compound & symmetry & case & theory & remark & result \\
\hline
4H-silicon carbide & P6$_{3}$mc, no. 186 & pair made of Si-site vanadium and Si-site As, 4H polytype, charge 0, spin 1, on the hexagonal site of Si and the quasi-cubic site of Si, about Cs symmetry, nucleus: V with 4 C at 2.01 to 2.07 Å, part of the defect and with the most spin & r²SCAN on HSE06 geometries & transition-metal guests' couplings missed their lab check; the orbital term is left out, and may be large & isotropic hyperfine constant a$_{iso}$ of vanadium-51 -20.9 MHz; ⁵¹V anisotropic hyperfine coupling constant b (A$_{∥}$ = A$_{iso}$ + 2b) 14.0 MHz \\
reaction MoCp(CO)2(NO)* → Mo(cyclo[CCHCHCHCH])(CO)2(NO)* + H* on Mo(111) & - & - & harmonic transition-state theory on r²SCAN+rVV10//rev-vdW-DF2 & the same calculation in rev-vdW-DF2 missed its lab check on barriers; an adsorbate's ring lies on the surface, and has nearly left its metal; the barrier may be too low, as DFT didn't follow the whole path; it probably has a faster way to split & log10 k$_{fwd}$ (s⁻¹) at 200 °C 3.6; log10 k$_{fwd}$ (s⁻¹) at 300 °C 5.4; log10 k$_{fwd}$ (s⁻¹) at 400 °C 6.7 \\
amorphous gallium-zinc oxide (1:1 Ga:Zn) & - & Ga atom (bonded to 4 O; 3.55 Å from the defect) at interstitial H (charge -1; as H on metal; nearest metals Zn at 1.6 Å, Zn at 1.7 Å, Ga at 3.2 Å, Ga at 3.2 Å and Ga at 3.5 Å) & HSE06 on r²SCAN geometries & such values missed their lab check; a learned potential made the glass; usually not the lowest form at this charge; includes a lasting rearrangement of the glass & ⁷¹Ga quadrupolar coupling constant C_Q -12.0 MHz \\
the aqueous cleavage of the B-O bond of BF2-OSi(OH)3 (a cluster model of borosilicate glass) by HO2⁻ (keeping its O-O bond) & - & 3 further explicit waters, etchant at 1 mol/L, associative path & ωB97M-V/SMD//B3LYP-D4 & this method missed its lab check; no saddle was found, so a constrained structure stands in for it & electronic energy of the first transition state (B–O bond formation with 2 hydrogen transfers) with respect to the isolated reactants -83.2 kJ mol⁻¹; electronic energy of the third transition state (B–O bond breaking) with respect to the separated reactants -67.2 kJ mol⁻¹ \\
reaction CHCHCCH(O)CH$_{2}$CH$_{2}$CCH* + O* → CHCHCCH(O)CH$_{2}$CH$_{2}$CC* + OH* on the Rh(100) surface & - & - & harmonic transition-state theory on RPBE//rev-vdW-DF2 & - & log₁₀(k$_{1}$/s⁻¹), forward step, per site with θ = 1 for each adsorbed reactant, T = 200 °C 1.6; log₁₀(k$_{1}$/s⁻¹), forward step, per site with θ = 1 for each adsorbed reactant, T = 300 °C 3.6; log₁₀(k$_{1}$/s⁻¹), forward step, per site with θ = 1 for each adsorbed reactant, T = 400 °C 5.0; log10 of the reverse rate constant in s⁻¹ at 300 °C, per site at unit coverages 1.9 \\
4H-SiC/SiO$_{2}$ heterostructure formed on the polar faces & - & O atom (bonded to 3 Si at 1.80 to 1.90 Å; 2.6 Å from the defect's centre; 0.4 Å into the 4H-SiC from the interface at the C face (000-1) of 4H-SiC) at a Si vacancy (charge +1; spin moment 1 μB; 1.4 Å into the 4H-SiC from the interface at the C face (000-1) of 4H-SiC) in a stack & HSE06 ΔSCF & atoms' shifts narrowly missed their lab check; one small model of the interface; the mean of any spin-split line; atoms move off their sites; includes this model's interface dipole & O 1s binding energy shift relative to the average inside the defect-free amorphous SiO$_{2}$ 1.58 eV \\
P-doped GaN (P63mc, 2.78% of N sites substituted, 1.2×10²¹ cm⁻³) & - & periodic dopants in the neutral charge state, lattice vectors of the r2SCAN-relaxed undoped host, spin-orbit effects omitted & DFT-r2SCAN & not checked against measurements & shift of the valence band maximum on doping, referenced to the host atomic cores 0.324 eV; VBM spectral weight 52 %; P-projected weight of the valence-band edge 18 %; E$_{C}$(doped) − E$_{C}$(undoped) with the host cores aligned 0.080 eV; conduction-band-edge spectral weight after doping 96 %; P character at the bottom of the conduction band 0.9 % \\
tetragonal P42/nmc Hf$_{0.5}$Zr$_{0.5}$O$_{2}$ with La and V substituting 9.38% and 9.38% of the cations, respectively & - & stress-free, Hf$_{13}$Zr$_{13}$La$_{3}$V$_{3}$O$_{64}$ SQS supercell, one configuration & DFT-PBEsol & not checked against measurements; the tetragonal cell is distorted, and is tetragonal only on average & one third of the trace of the optical dielectric tensor 5.51 \\
the reaction CCHCHCHCCC* → CCHCHCHC* + C2* on Al/Ru-terminated RuAl(110) & - & - & r²SCAN+rVV10//rev-vdW-DF2 & not checked against measurements; the slab's lower magnetic state isn't used & ΔE$_{r}$ (each adsorbed species calculated separately) -0.36 eV \\
InSb:Ge (F-43m, N_Ge = 4.5×10²⁰ cm⁻³, 3.12% of In sites) & - & neutral dopants in a periodic supercell, undoped r2SCAN+rVV10 lattice parameters & DFT-r2SCAN & not checked against measurements & SOC-induced change in E$_{F}$ − E$_{CBM}$ (undoped host, rigid-band approximation, same electron concentration) -0.122 eV \\
h-BN & P63/mmc & Si on B's site next to a vacancy of N, at the measured lattice, charge -1, spin 1/2, about C2 symmetry, nucleus: B with 3 N at 1.42 to 1.44 Å, 2.68 Å from the atom with the most spin, mean of 2 alike & DFT-HSE06 & in a test radical the isotropic part was over 25% off the all-electron value & smallest-magnitude principal value of the ¹¹B hyperfine tensor -0.21 MHz; boron-11 HFC principal value (second largest in magnitude) 1.25 MHz; principal ¹¹B hyperfine coupling constant with the largest absolute value 3.61 MHz; part of the ¹¹B hyperfine constant a$_{iso}$ due to core-electron spin polarization -1.73 MHz \\
phosphorus at a Σ = 19 (331)[1$\bar{1}$0] symmetrical tilt boundary in an fcc copper bicrystal & - & solute coverage of one atom per 1.11 nm² & DFT-PBEsol & the same calculation in r2SCAN missed its lab check & solute binding energy at the most stable site relative to a substitutional site in bulk Cu, negative if bound -0.50 eV \\
reaction Si2H6* → 2 SiH3* on Si-terminated CoSi2(111) precovered with 3.4 (EtCp) per nm² & - & in-plane cell area 1.49 nm² & RPBE//rev-vdW-DF2 & the layer has a lower arrangement that the search missed; DFT didn't follow the whole path; the clean surface's cell may differ in width & transition-state energy relative to that on the clean surface, both referenced to the gas phase 2.25 eV \\
Σ5 (310)[001] symmetric tilt coincidence-site-lattice boundary in CsCl-type IrAl with Mg occupying the Al site & - & solute coverage of one atom per 0.85 nm² & DFT-r2SCAN & not checked against measurements & ΔW$_{sep}$ per solute atom (Rice-Wang), solute at the most stable site of either fracture surface, negative for embrittlement 0.08 eV; ΔW$_{sep}$ (solute at its lowest-energy fracture-surface site) 0.02 J/m2; energy to transfer the solute from a substitutional site in bulk IrAl to its most stable site on either fracture surface 0.12 eV \\
threefold-coordinated Si with two O and one Si neighbours and an unpaired dangling bond, near the SiO$_{2}$/Si(110) interface & - & 1.4 Å into the amorphous SiO2 from interface 1, total charge 0, reaction: Si-Cl + H2O → Si-OH + HCl & RPBE & one path at one site in one model; a higher saddle may be missing; not checked against measurements & activation barrier in the forward direction 0.92 eV; barrier height for the reverse reaction 1.02 eV \\
clean Al(111) & - & Si atom (bonded to H and 3 Cl, and to Al of the surface) of intact adsorbed SiHCl3, adsorption density 0.91 nm⁻² & PBEsol ΔSCF on r²SCAN+rVV10 geometries & its lab check passed, but had no case like this; partly dissociated, with a bond stretched by over 18%; at best metastable, as a reacted form is lower & Si 2p3/2 core-level binding energy relative to E$_{F}$ (calibrated against one experimental peak) 100.93 eV \\
cubic yttria & - & point defect Sc$_\text{Y}$, yttrium site having 6 oxygen neighbours, mean distance 2.28 Å, excess of spin-up over spin-down worth 1 μB at charge +1 and 0 μB at charge 0 & HISS & such values missed their lab check & 1D effective phonon energy ħΩ, charge +1, +1/0 CCD 33 meV; relaxation energy in charge state 0, from the equilibrium geometry of charge state +1 1.52 eV; HR factor, q = 0, starting at the q = +1 geometry 37; 1D effective phonon energy ħΩ, charge 0, +1/0 CCD 38 meV; photoluminescence linewidth at 0 K for recombination of a conduction-band electron with the defect in charge state +1 0.59 eV \\
the reaction ScBr* + H* → Sc* + HBr* on Sc/Si-terminated ScSi(010) (axes c < a < b) & - & - & RPBE//rev-vdW-DF2 & the path's real top is probably higher; a lower minimum lies just before the saddle; only an estimate, as no saddle converged & reaction barrier referenced to the separately adsorbed reactants 3.14 eV \\
adsorbate-free buckled-dimer Si(100)-p(2×2) surface & - & one impact of a neutral 25 eV C atom, perpendicular impact on a slab at 0 K, lateral offsets of 1.79 Å from an uppermost Si and 0.84 Å from Si lying 1.4 Å below the top, depth positive below the highest host atom & r²SCAN molecular dynamics & one trajectory, not a mean & shortest projectile–atom distance in the 0.4 fs snapshot 3.50 Å; shortest projectile–atom distance in the 3.6 fs snapshot 2.97 Å; shortest projectile–atom distance in the 6.6 fs snapshot 2.49 Å; shortest projectile–atom distance in the 9.7 fs snapshot 2.07 Å; shortest projectile–atom distance in the 12.6 fs snapshot 1.78 Å; shortest projectile–atom distance in the 15.6 fs snapshot 1.53 Å \\
non-crystalline InGaZnO$_{4}$ & - & O atom (bonded to 2 In and 2 Zn; 2.61 Å from the defect) at an O vacancy with one H 2.4 Å away (charge -1; as H on metal; the missing O was bonded to 3 In and 1 Ga; the metals nearest to the vacant site are Ga at 1.4 Å, In at 1.9 Å, In at 2.1 Å, In at 2.5 Å and Ga at 3.4 Å) & DFT-r2SCAN & such values missed their lab check; a learned potential made the glass; it may ionize in a larger cell; metals trap two of the electrons, and in HSE06 such forms are almost never as stable as charge +1 & oxygen-17 quadrupolar coupling C_Q 4.04 MHz; quadrupolar asymmetry parameter η$_{Q}$ 0.75 \\
amorphous indium-gallium oxide (2:1 In:Ga) & - & O atom (bonded to 2 In and 1 Ga; 2.59 Å from the defect) at an O vacancy (charge 0; the missing O was bonded to 4 In; nearest metals In at 1.8 Å, In at 1.9 Å, In at 2.4 Å, In at 2.5 Å and Ga at 3.5 Å) & HSE06 on r²SCAN geometries & such values missed their lab check; a learned potential made the glass & oxygen-17 quadrupolar coupling C_Q 6.30 MHz \\
bare monoclinic HfO2(-111) & - & reaction BCl3 → BCl2* + Cl* (dissociative adsorption), 1.31 nm² cell & transition-state theory on r²SCAN+rVV10 & this method missed its lab check on barriers & log_10 k(100 °C) for barrier crossing by the adsorbed reactant (k in s⁻¹) 10.5; log_10 k(200 °C) for barrier crossing by the adsorbed reactant (k in s⁻¹) 11.0; log_10 k(300 °C) for barrier crossing by the adsorbed reactant (k in s⁻¹) 11.4; log_10 k(400 °C) for barrier crossing by the adsorbed reactant (k in s⁻¹) 11.6 \\
freestanding (001)-oriented antipolar Pbca HfO$_{2}$ thin film with a thickness of 6 cation layers & - & indexed on a 10.0 × 5.2 × 5.0 Å cell, clean surfaces, 1 Si substituting for Hf per 52 Å² cell, dopants in the surface cation layer & PBEsol on r²SCAN+rVV10 geometries & the same calculation in r2SCAN+rVV10 missed its lab check & energy change on moving Si from the middle of the film to this site (negative if favorable) -2.352 eV per Si \\
dysprosia & Ia$\bar{3}$, no. 206 & point defect Sr$_\text{Dy}$, substitutional 8a site bonded to 6 O, mean bond length at the site 2.28 Å, chemical-potential limit that minimises the formation energy, μ_Sr − μ_Sr(elemental) = -4.89 eV, μ_Dy − μ_Dy(elemental) = -7.83 eV & r²SCAN with HSE06 band edges & the guest's 4f shell is frozen; not checked against measurements & defect formation energy at the valence band maximum (q = +1) 1.27 eV; defect formation energy at the valence band maximum (q = -1) 2.65 eV; formation energy with the Fermi level at midgap -0.08 eV \\